Calculated properties

LaNiPt4 (space group No. 65) / r²SCAN (remark: doubtful: it includes the strain energy of another functional's geometry) / formation energy referenced to the P6/mmm phases of LaNi5 and LaPt5: -47.95 meV atom⁻¹
LaNi4Pt (space group Cmmm) / SevenNet-l3i5 (machine-learned potential) / formation energy referenced to the P6/mmm phases of LaNi5 and LaPt5: -59.70 meV atom⁻¹